Compound; Case; Method; Remark; Result
5-fold site of α-AlF3(01-12); "ligand transfer F* + SiCl4 → Cl* + SiFCl3, which hands Cl to a top Al atom (originally bonded to 5 F; already with 1 Cl in place of as many F), 1.92 nm² cell"; ωB97M-V//r2SCAN+rVV10; "not checked against measurements; other bonds change too; the ligand ends on another atom"; ΔE_reaction, most strongly bound state found to noninteracting products 1.09 eV
otherwise clean GaP(110) surface; "reaction AsHC(CH3)3* → AsH* + H* + CH2C(CH3)2(g) (β-hydride elimination; the group's β H atom goes to a surface P atom that is bonded to its site) at two bonded surface atoms (Ga-AsHC(CH3)3 and P-H), 1.25 nm² cell"; r2SCAN+rVV10; not checked against measurements; "ΔE_rxn (separated products) 2.31 eV; reaction energy, final state = products on the surface before desorption 1.75 eV; desorption energy of the volatile product 0.57 eV"
the reaction H2* → 2 H* on Ru(10-15) precovered with 1.8 chd per nm²; 1.69 nm² cell, chd: 1,3-cyclohexadiene; RPBE//rev-vdW-DF2; "not checked against measurements; an adsorbed state may be short-lived; it may split as it lands"; reaction energy E_rxn, non-interacting separate adsorbates -0.65 eV
loss of one I atom from adsorbed SiCl2I to the Co/Si-terminated CoSi2(110) surface, leaving SiCl2* and I*; -; RPBE//rev-vdW-DF2; not checked against measurements; reaction energy E_rxn, non-interacting separate adsorbates 0.05 eV